First-principles data

We ran r2SCAN, harmonic on NaTlS2 (space group P63/mmc) (element: Na) and found that its lowest optical phonon at Γ (negative if imaginary) by r2SCAN is 24 cm⁻¹, its highest phonon at Γ without the LO shift by r2SCAN is 273 cm⁻¹, its lowest phonon among the waves that double the cell (negative if imaginary) by r2SCAN is 16 cm⁻¹, its most imaginary phonon (negative, or 0 if there is none) by r2SCAN is 0 cm⁻¹, its top of the phonon spectrum by r2SCAN is 273 cm⁻¹ and its mean phonon frequency by r2SCAN is 146 cm⁻¹.
We ran r2SCAN+rVV10, harmonic on rhombohedral PbF3 (lead fluoride) (space group R-3) and found that its lowest optical phonon at Γ (negative if imaginary) by r2SCAN is -28 cm⁻¹, its highest phonon at Γ without the LO shift by r2SCAN is 516 cm⁻¹, its lowest phonon among the waves that double the cell (negative if imaginary) by r2SCAN is -19 cm⁻¹, its most imaginary phonon (negative, or 0 if there is none) by r2SCAN is -28 cm⁻¹ and its top of the phonon spectrum by r2SCAN is 527 cm⁻¹.
We ran r2SCAN, harmonic on rhombohedral lanthanum yttriate (space group R3c) and found that its lowest optical phonon at Γ (negative if imaginary) by r2SCAN is 120 cm⁻¹, its highest phonon at Γ without the LO shift by r2SCAN is 597 cm⁻¹, its lowest phonon among the waves that double the cell (negative if imaginary) by r2SCAN is 69 cm⁻¹, its most imaginary phonon (negative, or 0 if there is none) by r2SCAN is 0 cm⁻¹, its top of the phonon spectrum by r2SCAN is 597 cm⁻¹ and its mean phonon frequency by r2SCAN is 279 cm⁻¹.
When LiLaSiO4 (space group I-4) is calculated with r2SCAN, harmonic, the lowest optical phonon at Γ (negative if imaginary) by r2SCAN is 168 cm⁻¹, the highest phonon at Γ without the LO shift by r2SCAN is 886 cm⁻¹, the lowest phonon among the waves that double the cell (negative if imaginary) by r2SCAN is 78 cm⁻¹, the most imaginary phonon (negative, or 0 if there is none) by r2SCAN is 0 cm⁻¹, the top of the phonon spectrum by r2SCAN is 990 cm⁻¹ and the mean phonon frequency by r2SCAN is 438 cm⁻¹.